Simulation summary

We ran PBEsol on HSE06 geometries on a strontium-for-hafnium substitution next to a strontium-for-hafnium substitution (SrHf–SrHf) in ferroelectric orthorhombic hafnium oxide (charge 0, spin 1, about C1 symmetry, nucleus: Sr with 8 O at 2.32 to 3.02 Å, part of the defect, 2.32 Å from the atom with the most spin) (remark: the electron may be partly the host's own) and found that its quadrupole coupling eQVzz/h of ⁸⁷Sr is 48.6 MHz and its net spin on the atom (in its Voronoi cell) is 0.029 electrons.